{"formula": "magnesium boron nitride (Mg3BN3)", "sg": "P4/mmm", "case": "+1.5% biaxial strain in the (100) plane", "xc": "r²SCAN", "energy relative to the unstrained cell [meV/atom]": 4.648, "mean in-plane stress, positive in tension [GPa]": 4.841}
{"formula": "KAgPtF6", "sg": "P312", "case": "+2% biaxial strain in the (0001) plane, other dimensions held", "xc": "PET-OMat-S (machine-learned potential)", "energy relative to the unstrained cell [meV/atom]": 3.337, "mean in-plane stress, positive in tension [GPa]": 1.361}
{"formula": "Ti3SnO8", "sg": "P2", "case": "-0.75% uniaxial strain along [100]", "xc": "rigid-ion Morse (force field)", "energy relative to the unstrained cell [meV/atom]": 0.466, "uniaxial stress, positive in tension [GPa]": -1.835}
{"formula": "Mg7MnO8", "sg": "P4/mmm", "case": "+1% uniaxial strain along [110], other dimensions held", "xc": "MACE-MPA-0+D3(BJ) (machine-learned potential)", "energy relative to the unstrained cell [meV/atom]": 0.880, "uniaxial stress, positive in tension [GPa]": 2.881}
{"formula": "Ru3NiAl4", "sg": "Cmmm", "case": "+1.6% uniaxial strain along [001], other dimensions held", "xc": "MACE-MPA-0 (machine-learned potential)", "energy relative to the unstrained cell [meV/atom]": 3.601, "uniaxial stress, positive in tension [GPa]": 5.279}
{"formula": "zirconium pentatelluride (ZrTe5)", "sg": "Cmcm", "case": "-3% biaxial strain in the (001) plane, other dimensions held", "xc": "SCAN+rVV10", "energy relative to the unstrained cell [meV/atom]": 12.52, "mean in-plane stress, positive in tension [GPa]": -2.144}
{"formula": "ZnAl4As4S", "sg": "R3m", "case": "-3.6% biaxial strain in the (0001) plane, other dimensions held", "xc": "MACE-MPA-0+D3(BJ) (machine-learned potential)", "energy relative to the unstrained cell [meV/atom]": 36.72, "mean in-plane stress, positive in tension [GPa]": -7.852}
{"formula": "Rb2PdH6", "sg": "Fm-3m", "case": "+0.5% biaxial strain in the (001) plane", "xc": "PET-OMat-S+D3(BJ) (machine-learned potential)", "energy relative to the unstrained cell [meV/atom]": 0.072, "mean in-plane stress, positive in tension [GPa]": 0.134}
{"formula": "La2Pt8P", "sg": "Amm2", "case": "+2.4% uniaxial strain along [100]", "xc": "PET-OMAD-S (machine-learned potential)", "energy relative to the unstrained cell [meV/atom]": 5.526, "uniaxial stress, positive in tension [GPa]": 4.056}
{"formula": "Pb3Sn3Se4Te2", "sg": "C2/m", "case": "+2.25% shear strain between [010] and [001]", "xc": "r²SCAN", "energy relative to the unstrained cell [meV/atom]": 0.836, "shear stress [GPa]": 0.394}
{"formula": "Cu4Cd2Ge2SeSTe6", "sg": "Cm", "case": "-1.5% biaxial strain in the (001) plane", "xc": "PET-MAD-S 1.6+D3(BJ) (machine-learned potential)", "energy relative to the unstrained cell [meV/atom]": 3.329, "mean in-plane stress, positive in tension [GPa]": -1.389}
{"formula": "Fe2CoAl2Ga2", "sg": "Fmmm", "case": "-4.5% biaxial strain in the (001) plane, other dimensions held", "xc": "PET-OMAD-S (machine-learned potential)", "energy relative to the unstrained cell [meV/atom]": 77.29, "mean in-plane stress, positive in tension [GPa]": -24.40}
{"formula": "C4H10N2O4", "sg": "Pccn", "case": "+1% biaxial strain in the (010) plane", "xc": "r2SCAN+D3(BJ)-ATM", "energy relative to the unstrained cell [meV/atom]": 0.142, "mean in-plane stress, positive in tension [GPa]": 0.270}
{"formula": "SiCl3", "sg": "R-3", "case": "-1.6% biaxial strain in the (0001) plane", "xc": "r2SCAN+D3(BJ)", "energy relative to the unstrained cell [meV/atom]": 1.663, "mean in-plane stress, positive in tension [GPa]": -0.414}
{"formula": "MgCd2Hg2Te5", "sg": "Imm2", "case": "+1.5% biaxial strain in the (001) plane", "xc": "GGA-PBEsol", "energy relative to the unstrained cell [meV/atom]": 1.724, "mean in-plane stress, positive in tension [GPa]": 0.555}
{"formula": "calcium metavanadate (CaV2O6)", "sg": "C2/m", "case": "+2.4% biaxial strain in the (001) plane, other dimensions held", "xc": "SevenNet-0 (machine-learned potential)", "remark": "doubtful: it relaxed to a cell whose proportions differ from the given one's by over 8%", "energy relative to the unstrained cell [meV/atom]": 8.714, "mean in-plane stress, positive in tension [GPa]": 3.469}
{"formula": "V2Cu", "sg": "Fmmm", "case": "+2.4% biaxial strain in the (001) plane", "xc": "MACE-MPA-0 (machine-learned potential)", "energy relative to the unstrained cell [meV/atom]": 10.30, "mean in-plane stress, positive in tension [GPa]": 5.058}
{"formula": "InGaS3", "sg": "P6_1", "case": "+1% biaxial strain in the (0001) plane", "xc": "PET-OMAD-S (machine-learned potential)", "energy relative to the unstrained cell [meV/atom]": 0.790, "mean in-plane stress, positive in tension [GPa]": 0.534}
{"formula": "TaW5Mo", "sg": "Fmm2", "case": "-1.5% biaxial strain in the (001) plane", "xc": "EAM (force field)", "energy relative to the unstrained cell [meV/atom]": 12.09, "mean in-plane stress, positive in tension [GPa]": -8.253}
{"formula": "Hf3Mn2Pd", "sg": "P4/mmm", "case": "+2% biaxial strain in the (110) plane", "xc": "SevenNet-0 (machine-learned potential)", "energy relative to the unstrained cell [meV/atom]": 6.339, "mean in-plane stress, positive in tension [GPa]": 2.972}
{"formula": "antimony oxybromide (SbOBr)", "sg": "P4/nmm", "case": "+4.5% biaxial strain in the (001) plane, other dimensions held", "xc": "PET-OMAD-S+D3(BJ) (machine-learned potential)", "remark": "doubtful: it relaxed to a cell whose proportions differ from the given one's by over 8%", "energy relative to the unstrained cell [meV/atom]": 42.72, "mean in-plane stress, positive in tension [GPa]": 7.292}
{"formula": "Co3Pt3Cu", "sg": "Cm", "case": "+6.75% shear strain between [001] and [010]", "xc": "EAM (force field)", "energy relative to the unstrained cell [meV/atom]": 15.29, "shear stress [GPa]": 5.816}
{"formula": "wurtzite InN", "sg": "P63mc", "case": "+0.75% biaxial strain in the (0001) plane", "xc": "DFT-LDA", "energy relative to the unstrained cell [meV/atom]": 1.461, "mean in-plane stress, positive in tension [GPa]": 1.935}
{"formula": "Ti8C2N3", "sg": "C2/m", "case": "-0.75% biaxial strain in the (001) plane", "xc": "PET-OMat-S (machine-learned potential)", "energy relative to the unstrained cell [meV/atom]": 1.670, "mean in-plane stress, positive in tension [GPa]": -2.978}